Calculated properties

Compound	Space group	Functional	Elastic stiffness constant C11 [GPa]	Elastic stiffness constant C12 [GPa]	Elastic stiffness constant C13 [GPa]	Elastic stiffness constant C22 [GPa]	Elastic stiffness constant C23 [GPa]	Elastic stiffness constant C33 [GPa]
KFeBP2O8(OH)	P21/c	r²SCAN+U	101	21.3	35.4	59.7	31.3	118